r²SCAN-L predicts that SnPt3Te8 (P-3m1) (remark: doubtful: it includes the strain energy of another functional's geometry) has a ΔHf of -0.31 eV atom⁻¹.

MACE-MPA-0 (machine-learned potential) predicts that Co2 Fe1 Mn1 Si2 (No. 26) has a ΔHf of -0.43 eV atom⁻¹.

DFT (r2SCAN) gives Co1 Cu1 Rh1 W1 (No. 216) a ΔHf of 0.08 eV atom⁻¹.

DFT (PBEsol) predicts that Ag1 Hg2 In1 S2 Se2 (No. 1) has a ΔHf of -0.31 eV atom⁻¹.

rMS-RPBEl gives Cd2 Hg2 S1 Te3 (No. 156) a ΔHf of -0.28 eV atom⁻¹.

vdW-DF3-opt2 predicts that Cd2 F5 K1 (No. 71) (remark: doubtful: it includes the strain energy of another functional's geometry) has a ΔHf of -2.41 eV atom⁻¹.

DFT (LDA) predicts that Al8 Fe4 La1 (No. 139) (spin-polarized, FM) (remark: doubtful: it includes the strain energy of another functional's geometry) has a ΔHf of -0.41 eV atom⁻¹.

MS-B86bl predicts that As2 Co1 U1 (No. 129) (remark: doubtful: it includes the strain energy of another functional's geometry) has a ΔHf of -0.49 eV atom⁻¹.

rMS-RPBEl gives Ir1 O6 Ru2 (No. 164) a ΔHf of -0.48 eV atom⁻¹.

rSCAN predicts that Ba1 Ca1 Nb1 O6 Ta1 (No. 216) (remark: doubtful: it includes the strain energy of another functional's geometry) has a ΔHf of -3.11 eV atom⁻¹.

DFT (PBEsol) gives Fe8 Sn1 (No. 139) a ΔHf of 0.13 eV atom⁻¹.

DFT (PBEsol) predicts that Hg3 S1 Te3 Zn1 (No. 25) has a ΔHf of -0.21 eV atom⁻¹.

DFT (r2SCAN) predicts that KRuF6 (R-3) has a ΔHf of -2.38 eV atom⁻¹.

DFT (r2SCAN) gives CuMg5 (P4/mmm) a ΔHf of -0.01 eV atom⁻¹.

DFT (r2SCAN) gives ZrCo5 (Cmmm) (remark: doubtful) a ΔHf of -0.04 eV atom⁻¹.

revTPSS gives Au1 Ni7 Sn8 (No. 164) (remark: doubtful: it includes the strain energy of another functional's geometry) a ΔHf of -0.28 eV atom⁻¹.